| compound | symmetry | theory | formation energy [eV/atom] |
|---|---|---|---|
| La5 Te8 Y3 | R$\bar{3}$m | r2SCAN+rVV10 | -1.73 |
| Cs1 I6 K2 La1 | R3 | r2SCAN+rVV10 | -1.70 |
| Rb2GaNpS5 | Cmc21 | r2SCAN+rVV10 | -1.31 |
| Ga5 Y1 Zn1 | P4/mmm | DFT-r2SCAN | -0.25 |
| BaPtGe2 | Cmcm | DFT-r2SCAN | -0.77 |
| Mg4Pt2GaGe | P-6m2 | DFT-r2SCAN | -0.67 |
| Au4 Ba2 In3 Mg1 | P$\bar{4}$m2 | DFT-r2SCAN | -0.64 |
| Pb2As3O6Br | P21/m | DFT-r2SCAN | -1.33 |
| Cr1 Rh3 Zn2 | P4/mmm | DFT-r2SCAN | -0.36 |
| Ge1 La1 Zn1 | P$\bar{6}$m2 | DFT-r2SCAN | -0.79 |
| Cr2 Dy1 Ge2 | I4/mmm | DFT-r2SCAN | -0.52 |
| Sc2HfCo | Cmcm | DFT-r2SCAN | -0.12 |
| Fe2 I8 Rb3 | P1 | r2SCAN+U+rVV10 | -0.96 |
| Ba2Zn2Si3 | Cmcm | DFT-r2SCAN | -0.32 |
| In13 Sn3 | Amm2 | DFT-r2SCAN | 0.04 |
| Rh5 Ti3 | Cmmm | DFT-r2SCAN | -0.82 |